{"formula": "4H-SiC", "sg": "P63mc", "case": "interstitial Ru, 4H polytype, charge +1, spin 1/2, about Cs symmetry, nucleus: Si with 4 C at 1.78 to 2.02 Å and 1 Ru at 2.14 Å, 2.14 Å from the atom with the most spin", "xc": "HSE06", "remark": "the isotropic part lacks core polarization", "Si-29 contact hyperfine constant [MHz]": -3.99, "²⁹Si anisotropic hyperfine parameter b (with A∥ = a + 2b) [MHz]": -6.51}